Computed values

GGA-PBEsol run on SnNi2Tb2 (P4/mbm), (100) face, 7.2 Å film finished: γ_surf = 1.50 J/m^2
rev-vdW-DF2 run on Al3GaN3As (P3m1), (11-20) face, 8.2 Å film (remark: doubtful: it includes the strain energy of another functional's geometry) finished: γ_surf = 0.76 J/m^2
MACE-MPA-0 (machine-learned potential) run on CrMn2GeN (I4/mcm), (100) face, 7.8 Å film (remark: doubtful) finished: γ_surf = 1.52 J/m^2
PET-OMat-S (machine-learned potential) run on W5Ta (C2/m), (110) face, 9.0 Å film finished: γ_surf = 3.54 J/m^2
PET-OMat-S (machine-learned potential) run on Ru3TaTi2 (Cmmm), (010) face, 13.0 Å film finished: γ_surf = 2.24 J/m^2
HSE12s run on monoclinic wolframite scandium niobate, (110) face, 3.7 Å film (remark: doubtful: it includes the strain energy of another functional's geometry) finished: γ_surf = 1.18 J/m^2
WC run on BiHfSr2O6 (P2_1/c), (010) face, 6.0 Å film (remark: doubtful: it includes the strain energy of another functional's geometry) finished: γ_surf = 1.07 J/m^2
HSE06 run on Mg5La2Y (I4/mmm), (110) surface, 7.7 Å film (remark: doubtful: it includes the strain energy of another functional's geometry) finished: γ_surf = 0.86 J/m^2